Computed values

Calculations on gaseous ICl2 (name: iodine dichloride) with ωB97X-D3(BJ) yield a Hirshfeld atomic charge of I of 0.33 e, a Hirshfeld net atomic charge on each chlorine of -0.17 e, a net Hirshfeld spin population at the I site of 0.48 and a Hirshfeld spin population on each Cl atom of 0.26.

Calculations on gaseous IF⁺ (doublet, cation of: iodine monofluoride) with ωB97X-D3(BJ) yield a Hirshfeld atomic charge of I of 1.02 e, a Hirshfeld atomic charge of F of -0.02 e, a net Hirshfeld spin population at the I site of 0.89 and a net Hirshfeld spin population at the F site of 0.11.